cubic Y2O3 (Ia-3), Mn on Y's site, charge +1, spin 3/2, on the Y site with 6 O at a mean 2.28 Å, about S6 symmetry, nucleus: Mn with 6 O at 1.99 to 2.00 Å, part of the defect and with the most spin / r2SCAN on HSE06 geometries (remark: not checked against measurements) / e²Qq/h (⁵⁵Mn) 11.8 MHz